Computed values

## clean Si(001)-2×1, reaction SnH4(g) → SnH3* + H* (dissociative adsorption) at neighbouring atoms of two dimers in one row (bare Ge and bare Ge), 2.36 nm² cell
r2SCAN+rVV10 results
R(Sn-Ge) in the transition-state geometry, new bond: 3.18 Å
R(H-Ge) in the transition-state geometry, new bond: 1.74 Å
TS bond length of the Sn–H bond that is cleaved: 1.93 Å
lower bound on the imaginary frequency of the transition state: 59 1/cm